Within PBEsol, rhombohedral dysprosium oxide fluoride is found to have a volume per atom of 13.0 Å3/atom.
Within HSE12, NiGaSi₂O₆ [R3] is found to have a calculated energy band gap of 0.00 eV.
TaNbMoP₃ [P3m1] was studied in MS1, where its N(E) within ~0.4 eV of E_F equals 0.341 states/eV per atom.
Within PBEsol, Ag₂Al₂STe₃ [C2] is found to have a volume per atom of 27.3 Å3/atom.